B interstitial near the amorphous SiO$_{2}$/amorphous InGaZnO$_{4}$ interface, 0.6 Å into the amorphous SiO2 from interface 2, bonded to 3 O at charge +3, bonded to 3 O at charge +1 by TASK (remark: one site in one model; a metastable level in HSE06; not converged with the cell's size; the same calculation in HSE06 missed its lab check) => trap energy E$_{T}$ − E$_{V}$ for the +2/+1 transition, with respect to the a-InGaZnO$_{4}$ valence band 1.18 eV